First-principles data

Task: estimate the DFT-PBEsol result for the Ni6CoFe3(010) surface (P21/m) (6.0-Å-thick slab).
Answer: total magnetic moment per atom 1.4 μB per atom

Q: What does EAM (force field) give for PtPd3Cu3 (R-3)?
A: The lowest zone-center optical phonon frequency (negative if imaginary) is 82.78 cm^-1.

Q: What does DFT-r2SCAN give for Al8CuPtRh2 (C222)?
A: The DOS within ~0.4 eV of EF is 0.373 states/eV per atom.

Q: What does DFT-r2SCAN give for PbGeSi3 (Imm2)?
A: The volume per atom is 24 A^3/atom.

Task: estimate the DFT-PBEsol result for W at the Mo position (site 2 of 2) in Mo2Nb3HfN6 (P3m1) (1 out of 8).
Answer: lattice parameter a 2.956 angstrom, lattice constant c 16.46 angstrom, average distance from the impurity site to the 6 nearest atoms 2.135 angstrom and ΔV_atom/V_atom 0.056 %

Task: estimate the DFT-r2SCAN result for the Ti2CSb(11-20) surface (R-3m) (8.0-Å-thick slab).
Answer: mean NN distance 2.285 angstrom, film thickness (nucleus to nucleus) 7.177 angstrom and shortest interatomic distance 2.025 angstrom

Q: What does DFT-r2SCAN give for P substituting for O in corundum-type In2O3 (R-3c) (1 in 18)?
A: The net spin magnetic moment per cell is 1 Bohr magnetons and the maximum local spin moment is 0.525 Bohr magnetons.

Task: estimate the DFT-r2SCAN result for Mn2BaPAs (I4mm).
Answer: DOS within ~0.2 eV of EF 0.589 states/eV per atom, DOS spin polarization near EF -21.55 % and maximum local spin moment 2.197 Bohr magnetons